Calculations on CH3CH(ads) → CH3(ads) + CH(ads) on PtSi(011) with Si termination, axes b < a < c with harmonic transition-state theory on RPBE//rev-vdW-DF2 (remark: the surface itself rearranges) yield a log10 of the backward rate constant in s⁻¹ (300 °C, per site at unit coverages) of -7.3.
With harmonic transition-state theory on optB88-vdW//rev-vdW-DF2, we obtain for the reaction Ir(MeCp)(chd)* + O* → Ir(cyclo[C(CH2)CHCHCHCH])(chd)* + OH* on Ir(211) (chd: 1,3-cyclohexadiene) (remark: the same calculation in rev-vdW-DF2 missed its lab check on barriers; a pose with a barely broken bond is lower) a log10 of the backward rate constant in s⁻¹ (300 °C, per site at unit coverages) of -12.3.
With harmonic transition-state theory on rev-vdW-DF2, we obtain for the dissociation of adsorbed Zn(C2H5)Cl into adsorbed Zn(C2H5) and Cl on Rh(111) (remark: this method missed its lab check on barriers; no saddle, as the path falls straight to the products; a reactant or product has no intact minimum) a log10 of the backward rate constant in s⁻¹ (300 °C, per site at unit coverages) of 9.7.
Calculations on *SiHCl → *SiCl + *H on t-MoSi2(112) (tetragonal phase, Si-terminated) with harmonic transition-state theory on optB88-vdW//rev-vdW-DF2 (remark: the same calculation in rev-vdW-DF2 missed its lab check on barriers; the surface itself rearranges; the barrier may be too low, as DFT didn't follow the whole path) yield a log10 of the backward rate constant in s⁻¹ (300 °C, per site at unit coverages) of 6.8.
Calculations on the reaction SiCl2OC(CH3)(CHC(CH3)(O))* → acac* + SiCl2* on Ni/Si-terminated NiSi(111) (acac: acetylacetonate) with harmonic transition-state theory on rev-vdW-DF2 (remark: this method missed its lab check on barriers) yield a log10 of the backward rate constant in s⁻¹ (300 °C, per site at unit coverages) of 4.7.
With harmonic transition-state theory on r2SCAN+rVV10//rev-vdW-DF2, we obtain for *CHOH → *COH + *H on t-WSi2(112) (tetragonal phase, Si-terminated) (remark: the same calculation in rev-vdW-DF2 missed its lab check on barriers) a log10 of the backward rate constant in s⁻¹ (300 °C, per site at unit coverages) of 2.4.
Calculations on the reaction SiBr4* → SiBr3* + Br* on Mo(321) with harmonic transition-state theory on rev-vdW-DF2 (remark: this method missed its lab check on barriers; it probably has a faster way to split; no saddle, as the path falls straight to the products; a reactant or product has no intact minimum) yield a log10 of the backward rate constant in s⁻¹ (300 °C, per site at unit coverages) of 0.6.
With harmonic transition-state theory on r2SCAN+rVV10//rev-vdW-DF2, we obtain for AlH3Cl* + TiCl3* -> TiHCl3* + AlH2Cl* on γ-TiAl(110) with Al termination (remark: the same calculation in rev-vdW-DF2 missed its lab check on barriers; a bond is so stretched that an adsorbate may be little more than its pieces; the slab's lower magnetic state isn't used) a log10 of the backward rate constant in s⁻¹ (300 °C, per site at unit coverages) of 10.2.
Calculations on the elementary reaction Ru(acac)3(ads) + O(ads) → Ru(CH3C(O)CHC(CH2)O)(acac)2(ads) + OH(ads) on the Ru(0001) surface (acac: acetylacetonate) with harmonic transition-state theory on RPBE//rev-vdW-DF2 (remark: close to its periodic image, so may depend on the cell's size; the barrier may be too low, as DFT didn't follow the whole path) yield a log10 of the backward rate constant in s⁻¹ (300 °C, per site at unit coverages) of 5.8.
With harmonic transition-state theory on RPBE//rev-vdW-DF2, we obtain for the reaction Cu(P(CH3)3)(Cp)* + O* → Cu(cyclo[CCHCHCHCH])(P(CH3)3)* + OH* on Cu(111) a log10 of the backward rate constant in s⁻¹ (300 °C, per site at unit coverages) of 3.9.
Calculations on the SiH2I2* → SiH2I* + I* step on the Ni-terminated δ-Ni2Si(100) slab (axes b < a < c) with harmonic transition-state theory on RPBE//rev-vdW-DF2 (remark: a pose with a barely broken bond is lower; it probably has a faster way to split) yield a log10 of the backward rate constant in s⁻¹ (300 °C, per site at unit coverages) of 1.1.
With harmonic transition-state theory on rev-vdW-DF2, we obtain for AlH(CH3)* → Al(CH3)* + H* on Al/Co-terminated CoAl(110) (remark: this method missed its lab check on barriers) a log10 of the backward rate constant in s⁻¹ (300 °C, per site at unit coverages) of 11.8.
With harmonic transition-state theory on RPBE//rev-vdW-DF2, we obtain for splitting of chemisorbed SiHCH3 into adsorbed SiCH3 and a hydrogen adatom on Si-terminated TaSi2(10-12) a log10 of the backward rate constant in s⁻¹ (300 °C, per site at unit coverages) of 11.1.
With harmonic transition-state theory on r2SCAN+rVV10//rev-vdW-DF2, we obtain for splitting of chemisorbed SiI2 into adsorbed SiI and an iodine adatom on Si-terminated NiSi2(111) (remark: the same calculation in rev-vdW-DF2 missed its lab check on barriers; no saddle, as the path falls straight to the products; a reactant or product has no intact minimum) a log10 of the backward rate constant in s⁻¹ (300 °C, per site at unit coverages) of 9.2.
With harmonic transition-state theory on RPBE//rev-vdW-DF2, we obtain for the reaction SiHCl3* → SiCl3* + H* on Si-terminated C49-TiSi2(021) (axes a < c < b) a log10 of the backward rate constant in s⁻¹ (300 °C, per site at unit coverages) of 3.9 and a log10 of the reaction probability per collision from the gas (300 °C) of -10.2.
Calculations on the reaction Mo((CH3)3CNH2)((CH3)3CN)N* → Mo((CH3)3CN)N* + (CH3)3CNH2* on Mo/N-terminated β-Mo2N(001) with harmonic transition-state theory on rev-vdW-DF2 (remark: this method missed its lab check on barriers; the program warned about an electronic state) yield a log10 of the backward rate constant in s⁻¹ (300 °C, per site at unit coverages) of 4.8.
Calculations on the Cl ligand transfer (C5H5)TiCl3(a) + Al(CH3)2(a) → (C5H5)TiCl2(a) + Al(CH3)2Cl(a) on the (110) face of Al3Ti terminated by aluminum with harmonic transition-state theory on rev-vdW-DF2 (remark: this method missed its lab check on barriers; an adsorbate has partly split; further bonds break past the saddle) yield a log10 of the backward rate constant in s⁻¹ (300 °C, per site at unit coverages) of 5.7.
With harmonic transition-state theory on rev-vdW-DF2, we obtain for the reaction Al(EtCp)Cl* → Al(EtCp)* + Cl* on Al-terminated RuAl(100) (remark: this method missed its lab check on barriers; a lower minimum than the products' lies just after the saddle) a log10 of the backward rate constant in s⁻¹ (300 °C, per site at unit coverages) of 12.4.
With harmonic transition-state theory on r2SCAN+rVV10//rev-vdW-DF2, we obtain for CCCC* dissociation to 2 C2* on the Al termination of Al3Ta(110) (remark: the same calculation in rev-vdW-DF2 missed its lab check on barriers; a lower minimum than the products' lies just after the saddle) a log10 of the backward rate constant in s⁻¹ (300 °C, per site at unit coverages) of 9.4.
With harmonic transition-state theory on r2SCAN+rVV10//rev-vdW-DF2, we obtain for the reaction Ti(CH3CH(CH3)OH)(CH3CH(CH3)O)(NH)* → Ti(CH3CH(CH3)O)(NH)* + CH3CH(CH3)OH* on N/Ti-terminated TiN(100) (remark: the same calculation in rev-vdW-DF2 missed its lab check on barriers; a lower minimum than the products' lies just after the saddle) a log10 of the backward rate constant in s⁻¹ (300 °C, per site at unit coverages) of 11.6.
Calculations on the dissociation of adsorbed CH2CH2I into adsorbed C2H4 and I on Co(0001) with harmonic transition-state theory on rev-vdW-DF2 (remark: this method missed its lab check on barriers; no saddle, as the path falls straight to the products; a reactant or product has no intact minimum) yield a log10 of the backward rate constant in s⁻¹ (300 °C, per site at unit coverages) of -4.3.
Calculations on the reaction Si2H6* → SiH3SiH2* + H* on Si-terminated CoSi2(111) precovered with 6.3 CH2CHCH2 per nm² (periodic surface cell of 1.12 square nanometres) with harmonic transition-state theory on r2SCAN+rVV10//rev-vdW-DF2 (remark: the same calculation in rev-vdW-DF2 missed its lab check on clean surfaces' barriers; the surface itself rearranges; the layer rearranges into a higher form than its reference, and a lower one may exist; the search may have missed a lower arrangement of the layer; the barrier may be too low, as DFT didn't follow the whole path; a lower path may have been missed) yield a log10 of the backward rate constant in s⁻¹ (300 °C, per site at unit coverages) of -0.2.
Calculations on P2* dissociation into 2 P* on the Al/Ir-terminated IrAl(110) surface with harmonic transition-state theory on RPBE//rev-vdW-DF2 (remark: no saddle, and the path may rise further) yield a log10 of the backward rate constant in s⁻¹ (300 °C, per site at unit coverages) of 10.9.
Calculations on the reaction SiH4* + Cl* → SiH3* + HCl* on Co/Si-terminated CoSi(100) precovered with 8.5 Cl per nm² (periodic surface cell of 1.17 square nanometres) with harmonic transition-state theory on optB88-vdW//rev-vdW-DF2 (remark: the same calculation in rev-vdW-DF2 missed its lab check on clean surfaces' barriers; the surface itself rearranges; the barrier may be too high, as the path starts above the reactants' lowest state; the layer rearranges into a higher form than its reference, and a lower one may exist) yield a log10 of the backward rate constant in s⁻¹ (300 °C, per site at unit coverages) of -7.8.
Calculations on AlH(CH3)Cl* → AlH(CH3)* + Cl* on Al/Rh-terminated RhAl(110) with harmonic transition-state theory on optB88-vdW//rev-vdW-DF2 (remark: the same calculation in rev-vdW-DF2 missed its lab check on barriers; a bond is so stretched that an adsorbate may be little more than its pieces) yield a log10 of the backward rate constant in s⁻¹ (300 °C, per site at unit coverages) of 12.2.
With harmonic transition-state theory on r2SCAN+rVV10//rev-vdW-DF2, we obtain for CH3O* → CH3* + O* on Si/Ti-terminated Ti5Si3(0001) (remark: the same calculation in rev-vdW-DF2 missed its lab check on barriers; run without spin, with rev-vdW-DF2's change with spin added; the program warned about an electronic state; an adsorbed atom has sunk below the surface) a log10 of the backward rate constant in s⁻¹ (300 °C, per site at unit coverages) of -20.1.